DFT results

crystal  space group  method  result  experiment
MgRhSb  Pnma  r2SCAN+rVV10  bulk modulus B$_{0}$ 106 GPa  -
Ga$_{2}$N$_{2}$Ti$_{3}$(10$\bar{1}$2) surface  P$\bar{3}$m1  r²SCAN  work function Φ 3.7 eV  -
AlFe$_{3}$Ga$_{2}$  Imma  r²SCAN  modulus of rigidity 62 GPa; modulus of elasticity 162 GPa  -
CoScSi  P4/nmm  r²SCAN  modulus of rigidity 81 GPa; modulus of elasticity 198 GPa  -
B$_{18}$CsN$_{6}$O$_{6}$Ti$_{18}$  P$\bar{6}$2m  r2SCAN+rVV10  formation energy from the elements -1.7 eV atom⁻¹  -
AcGe$_{2}$Tc$_{2}$  I4/mmm  r²SCAN  mean atomic volume 20 Å³ per atom  -
Al$_{2}$Th  I4$_{1}$/amd  r²SCAN  bulk modulus B$_{0}$ 93 GPa  -
Ac$_{3}$H$_{12}$Pd$_{4}$  Im$\bar{3}$m  r²SCAN  mean atomic volume 12 Å³ per atom  -
AgRbS$_{2}$SeZr(112) surface  Cmcm  r2SCAN+rVV10  surface energy per unit area 0.6 J m⁻²  -
Hf$_{11}$NiO$_{24}$  P$\bar{1}$  r2SCAN+U  mean atomic volume 11 Å³ per atom  -
ordered Sc$_{1.5}$Al$_{0.5}$N  P6$_{3}$/mmc  r2SCAN+rVV10  bulk modulus B$_{0}$ 136 GPa  -
bismuthinite (Bi$_{2}$S$_{3}$)  Pnma  DD-r2SCANH with spin-orbit coupling  calculated bandgap 1.5 eV  band gap 1.3 eV (298 K)